rhombohedral molybdenum disulphide, palladium substitutional on molybdenum / r²SCAN+rVV10 with HSE06 band edges / most positive stable charge 1 e
ordered In0.25Al0.75P (space group No. 215), argon interstitial, atomically ordered alloy / DD-RSH-CAM (remark: the carriers may be the host's own; a lower state may be missing; this method missed its lab check) / most positive stable charge 2 e / lowest charge state that is stable 0.00 e
beta-silicon nitride, niobium substitutional on silicon / HSE06 hybrid DFT (remark: this method missed its lab check) / most positive stable charge 1 e
paraguanajuatite (bismuth(III) selenide), tantalum substitutional on bismuth / r²SCAN+rVV10 with HSE06 band edges (remark: a further charge may be stable; this method missed its lab check) / most positive stable charge 2 e / lowest charge state that is stable 0.00 e
InAl3As4 (space group P-43m), Cl on As's site, an ordered alloy / r²SCAN with HSE06 band edges / most positive stable charge 2 e / lowest charge state that is stable 0.00 e
galena (lead(II) sulfide) (space group No. 225), lithium interstitial / HSE06 hybrid DFT (remark: a lower state may be missing; this method missed its lab check) / most positive stable charge 1 e / lowest charge state that is stable 0.00 e
Mg3CdTe4 (space group P-43m), Er on Cd's site, an ordered alloy / DD-RSH-CAM (remark: this method missed its lab check) / most positive stable charge 1 e / lowest charge state that is stable -1 e
wurtzite InN (space group P63mc), Sr on In's site / r²SCAN with HSE06 band edges (remark: this method missed its lab check) / most positive stable charge 0.00 e / lowest charge state that is stable -1 e
arsenic selenide (space group No. 12), silver substitutional on arsenic, Wyckoff letter i, multiplicity 4, bonded to 6 Se, mean bond length 2.68 Å / HSE06 hybrid DFT (remark: a further charge may be stable; this method missed its lab check) / most positive stable charge 0.00 e
HfZrO4 (space group Cmmm), Ag on Zr's site / HSE06 hybrid DFT / most positive stable charge 1 e / lowest charge state that is stable -3 e
alpha-germanium monoselenide (space group No. 62), silver interstitial / HSE06 hybrid DFT (remark: a lower state may be missing; this method missed its lab check) / most positive stable charge 1 e / lowest charge state that is stable -1 e
ordered Ga0.75Al0.25P (space group No. 215), carbon interstitial, atomically ordered alloy / HSE06 hybrid DFT (remark: a lower state may be missing; a charge may not be stable; this method missed its lab check) / most positive stable charge 2 e
ferroelectric lithium tantalate, cerium substitutional on lithium / DD-RSH-CAM (remark: a further charge may be stable; not checked against measurements) / most positive stable charge 3 e / lowest charge state that is stable 0.00 e
Al4Sb3As (space group P-43m), O on As's site, an ordered alloy / HSE06 hybrid DFT (remark: a further charge may be stable; this method missed its lab check) / most positive stable charge 1 e / lowest charge state that is stable -1 e
rhombohedral LaAlO3 (space group R-3c), Rh on La's site / HSE06 hybrid DFT (remark: a charge may not be stable) / most positive stable charge 3 e / lowest charge state that is stable -3 e
cubic zinc telluride, arsenic interstitial / r²SCAN+rVV10 with HSE06 band edges (remark: a lower state may be missing) / most positive stable charge 1 e / lowest charge state that is stable -1 e
B-Nb2O5 (space group C2/c), interstitial W / r²SCAN with HSE06 band edges (remark: a lower state may be missing; a further charge may be stable; the guest may have taken a host atom's site) / most positive stable charge 6 e
ferroelectric LN, silver substitutional on niobium / DD-RSH-CAM (remark: the carriers may be the host's own; a charge may not be stable; a further charge may be stable) / most positive stable charge 6 e
Ga7AlAs8 (space group F-43m), Ta on Ga's site, an ordered alloy, on the 4a site with 4 As neighbours at a mean 2.46 Å / DD-RSH-CAM (remark: a charge may not be stable) / most positive stable charge 2 e
clausthalite (lead(II) selenide), antimony substitutional on selenium / r²SCAN+rVV10 with HSE06 band edges (remark: this method missed its lab check) / most positive stable charge 0.00 e / lowest charge state that is stable -1 e
zinc-blende ZnS (space group No. 216), argon interstitial / r²SCAN with HSE06 band edges (remark: the carriers may be the host's own; a lower state may be missing) / most positive stable charge 2 e / lowest charge state that is stable 0.00 e
cubic STO (space group No. 221), silver interstitial / r²SCAN with HSE06 band edges (remark: a further charge may be stable; a lower state may be missing) / most positive stable charge 3 e / lowest charge state that is stable 0.00 e
ordered Mg0.25Zn0.75Se (space group No. 215), arsenic substitutional on zinc, atomically ordered alloy / DD-RSH-CAM (remark: a charge may not be stable) / most positive stable charge 3 e / lowest charge state that is stable -2 e
ordered Ga0.125Al0.875N (space group No. 8), barium substitutional on aluminum, ordered-alloy cell, site 2a, N coordination number 4, mean interatomic distance to these N atoms 1.90 Å / HSE06 hybrid DFT (remark: a lower state may be missing; a further charge may be stable; not checked against measurements) / most positive stable charge 2 e / lowest charge state that is stable -1 e